First-principles data

| formula | space group | system | functional | remark | ZPE-uncorrected E_bind(S_i–vacancy) with attraction taken as positive [eV] | vacancy trap binding energy for the sulfur interstitial (attraction positive, r2SCAN ZPVE included) [eV] |
|---|---|---|---|---|---|---|
| trimolybdenum silicide | #223 | V_Mo–S complex, 6 Mo and 3 Si around the sulfur atom | RPBE on rescaled r2SCAN geometries | not checked against measurements | 5.40 | 5.42 |